Simulation summary

Calculations on In2Ga2B4AsP7 (P1) (P1 order with 26% unlike pairs) with r²SCAN (remark: doubtful: a label or description may not fit the structure that was computed) yield an energy relative to the P1 order with 32% unlike pairs of 11.49 meV/atom.